Computed values

| Crystal | Symmetry | Functional | Electron effective mass [electron masses] |
|---|---|---|---|
| K4TaNb3N8 | No. 81 | TASK | 1.07 |